First-principles data

Task: estimate the r2SCAN+U result for NH4VP2O7 (space group P2_1/c).
Answer: effective density of states in the valence band at room temperature 1.3e+21 per cm³, E(VB) − E(VB−1) in the spin channel of the valence-band maximum 0.00 eV and ΔE to VB top of opposite spin 1.70 eV

Task: estimate the r2SCAN+rVV10 result for K2SiP2 (space group Ibam).
Answer: modulus of elasticity in shear 13.9 GPa, elastic modulus (E) 35.9 GPa, transverse contraction ratio 0.29, crystallographic density D_x 2.10 g/cm^3, incompressibility K 28.4 GPa and universal elastic anisotropy index 2.7

Q: What does r²SCAN give for RhSn4 (space group P3_121)?
A: The average volume of rhodium atoms by Bader partitioning is 20.5 Å³ and the average volume of tin atoms by Bader partitioning is 24.0 Å³.

Task: estimate the r²SCAN result for Ba3CaMg4 (space group P4/mmm).
Answer: DOS at the Fermi level 0.79 per eV per atom

Q: What does r²SCAN give for YSn (space group Cmcm)?
A: The modulus of elasticity in shear is 40.0 GPa, the elastic modulus (E) is 100 GPa, the transverse contraction ratio is 0.25, the crystallographic density D_x is 6.23 g/cm^3, the incompressibility K is 68.2 GPa and the universal elastic anisotropy index is 0.42.

Q: What does r2SCAN+rVV10 shifted to the HSE06 gap give for Na2BiInBr6 (space group R3)?
A: The long-wavelength refractive index is 2.09, the high-frequency relative permittivity is 4.38, the refractive index at a wavelength of 589 nm is 2.24, the long-wavelength Δn is 0.005, the birefringence (λ = 589 nm) is 0.011 and the Abbe's number is 8.3.

Q: What does r²SCAN give for Sc3NbNi8 (space group R3m)?
A: The average Bader charge of Sc is 1.51 e, the average Bader charge of Nb is 0.95 e and the average Bader charge of Ni is -0.68 e.

Task: estimate the r²SCAN result for La5ScAg6 (space group Immm).
Answer: hyperbolic spectral bandwidth Δ(ħω) 0.00 eV and absorptive part ε_2 of the interband dielectric function averaged from 800 to 2500 nm 32